With DFT-HSE06, we obtain for a complex of a vacancy on the aluminum sublattice and nitrogen on the oxygen site in rhombohedral perovskite lanthanum aluminum oxide (ground-state configuration in each charge state) (remark: rough, as the host's stress is far from linear; not checked against measurements) a d(ET − EV)/dp, +2/+1 level of -11 meV/GPa and a pressure coefficient of the (+2/+1) transition level relative to the conduction band, as depth below the CBM of 2 meV/GPa.